1. complex between the products CoI(CO)₃ and CH₃CHCH₂ of the gas-phase Co(CH₂CHCH₂)(CO)₃ + HI protolysis, singlet state: ωB97X-D3(BJ) H-C distance (bond that the reaction forms) 1.10 Å, H-C Mayer bond order (bond that the reaction forms) 0.96
2. reactant complex of the gas-phase protolysis Ti(N(CH3)2)3Cp + HCOOH → Ti(N(CH3)2)3(HCOO) + CpH, singlet state: ωB97X-D3(BJ) H-C distance (bond that the reaction forms) 2.91 Å, H-C Mayer bond order (bond that the reaction forms) 0.00
3. the reactant complex of the gas-phase protolysis Ga(CH3)3 + (CH3)3CNH2 → Ga((CH3)3CNH)(CH3)2 + CH4, singlet: ωB97X-D3(BJ) H-C distance (bond that the reaction forms) 2.88 Å, H-C Mayer bond order (bond that the reaction forms) 0.00
4. transition state of the gas-phase protolysis ScCp2Cl + HCl → ScCpCl2 + CpH, singlet-state reaction: ωB97X-D3(BJ) H-C distance (forming bond) 1.45 Å, H-C Mayer bond order (forming bond) 0.34
5. homogeneous gas-phase protolytic reaction between Al(CH₃)ClI and HI producing AlClI₂ and CH₄: ωB97X-D3(BJ) H-C distance (new bond in the second product) 1.10 Å, H-C Mayer bond order (new bond in the second product) 1.00
6. gas-phase protolysis Pt(MeCp)(CH3)3 + PH₃ → Pt(CH₃)₃(PH₂) + MeCpH, MeCpH: 1-methylcyclopentadiene: ωB97X-D3(BJ) H-C distance (new bond in the second product) 1.11 Å, H-C Mayer bond order (new bond in the second product) 0.92
7. transition state of the gas-phase protolysis Ru(CH3)Cp(CO)2 + HCOOH → Ru(HCOO)Cp(CO)2 + CH4, spin multiplicity 1, reaction step 1/2: ωB97X-D3(BJ) H-C distance (bond that the reaction forms) 1.27 Å, H-C Mayer bond order (bond that the reaction forms) 0.52
8. reactant complex (RC) of the protolysis In(CH₃)₃(g) + H₂O₂(g) → In(CH₃)₂(OOH)(g) + CH₄(g), singlet state: ωB97X-D3(BJ) H-C distance (bond that the reaction forms) 2.22 Å, H-C Mayer bond order (bond that the reaction forms) 0.06